Computed values

Q: What does PBEsol give for Hf2ZrTaSi2 (Fmm2, No. 42)?
A: The θ_D from elastic constants is 410.2 K.

Task: estimate the r2SCAN result for arsenic replacing silicon (As_Si) (site 4 of 5) in GeSi4 (I-4m2, No. 119) (doped with 12.5% arsenic).
Answer: calculated maximum gap around the Fermi energy 0.538 eV and calculated E_gap (HOMO-LUMO) 0.000 eV
As measured, Si0.8Ge0.2 (alloy, amorphous) has an optical gap of 1.62 eV (film, hydrogenated (a-Si1-xGex:H), glow discharge).